Task: estimate the PBEsol on r2SCAN geometries result for Ir_Ru at the (0001) I2 stacking fault in Ru (elemental ruthenium) (P6_3/mmc) (remark: not checked against measurements).
Answer: segregation energy (on the site nearest the fault plane, negative if bound) -0.106 eV

Q: What does PBEsol on rescaled r2SCAN geometries (VASP) give for Ga-site Sb at the (111) ESF in GaAs (gallium monoarsenide) (F-43m) (charge state 0) (remark: not checked against measurements)?
A: The segregation energy (on the site nearest the fault plane, negative if bound) is -0.165 eV and the segregation energy (on the lowest site near the fault, negative if bound) is -0.170 eV.

Q: What does rev-vdW-DF2 give for indium substituting for a single nickel atom 0.7 Å beneath the nickel-terminated (100) surface of delta-Ni2Si (lattice constants ordered b < a < c, indium displaced from the site upon relaxation) (remark: this method missed its lab check on pure metals; reference state: a host atom moved far off its site)?
A: The segregation energy (from the like site 3.8 Å deep, negative if this site is favored) is -2.48 eV.

Task: estimate the BEEF-vdW on rescaled rev-vdW-DF2 geometries result for a single B-for-Ta substitution 1.2 Å under the terminating Si plane of TaSi2(10-12) (boron relaxes away from the ideal site) (remark: the same calculation in rev-vdW-DF2 missed its lab check on pure metals; metastable, as the impurity lies over 1 eV lower away from the site; reference state: metastable, as the impurity lies lower away from the site).
Answer: segregation energy (from the like site 4.2 Å deep, negative if this site is favored) -1.40 eV

Q: What does HSE06 on r2SCAN geometries give for lithium interstitial at the I2 intrinsic stacking fault on the (0001) plane in GaN (gallium mononitride) (P6_3mc) (charge state +1) (remark: not checked against measurements)?
A: The segregation energy (on the lowest site in the fault, negative if bound, from the side of the polar fault on which the guest's energy is lower) is -0.278 eV.

Task: estimate the PBEsol on r2SCAN geometries result for substitutional Mo on the Al site at the [001](110) unstable stacking fault in RuAl (ruthenium monoaluminide) (Pm-3m) (remark: not checked against measurements; the reference site may not be converged; the straight path's top, though a path that relaxes sideways is lower).
Answer: segregation energy (on the site nearest the fault plane, negative if bound) 0.787 eV and segregation energy (on the lowest site near the fault, negative if bound) 0.011 eV

Q: What does r2SCAN (VASP) give for Si_Al at the (111) intrinsic stacking fault in Al (aluminium) (Fm-3m) (remark: not checked against measurements)?
A: The segregation energy (on the site nearest the fault plane, negative if bound) is -0.043 eV.

Task: estimate the PBEsol on r2SCAN geometries result for S_N at the inversion domain boundary with the IDB* structure on the (10-10) plane in AlN (aluminium nitride) (P6_3mc) (charge state +1) (remark: not checked against measurements).
Answer: segregation energy (on the site nearest the fault plane, negative if bound) 0.046 eV and segregation energy (on the lowest site near the fault, negative if bound) -0.067 eV